DFT results

When the Ga$_{\mathrm{Al}}$–V$_{\mathrm{O}}$ complex in sapphire (Al$_{2}$O$_{3}$) (net spin 1 μB at charge +1 and 0 μB at charge 0) is calculated with DD-r2SCAN (remark: one charge is never the lowest (negative U); such barriers missed their lab check, and real ones can be far lower), the nonradiative electron capture barrier in the Marcus approximation, charge state +1 before capture is 1.90 eV, the classical activation energy for hole capture at charge 0, from the CC diagram is 1.15 eV and the Marcus barrier for hole capture in charge state 0 is 0.80 eV.
We ran DD-r2SCAN on the Al$_{\mathrm{C}}$–V$_{\mathrm{C}}$ complex in C (Fd$\bar{3}$m) (net spin 1 μB at charge 0 and 2 μB at charge -1) (remark: such barriers missed their lab check, and real ones can be far lower) and found that its Marcus barrier for hole capture in charge state -1 is 1.98 eV.
When Ir$_{\mathrm{Ga}}$ in zincblende GaP (net spin 1 μB at charge +1 and 0 μB at charge 0) is calculated with DD-r2SCAN (remark: the spin is unsure; a lower electronic state was found; other motions may carry the capture; such barriers missed their lab check, and real ones can be far lower), the nonradiative electron capture barrier in the Marcus approximation, charge state +1 before capture is 1.98 eV.
When O$_{\mathrm{i}}$ in ZrHfO$_{4}$ (Pc) (net spin 1 μB at charge +1 and 0 μB at charge 0) is calculated with DD-r2SCAN (remark: one charge is never the lowest (negative U); the carrier changes its orbital on the way; the host also self-traps holes; such barriers missed their lab check, and real ones can be far lower), the Marcus barrier for hole capture in charge state 0 is 0.00 eV.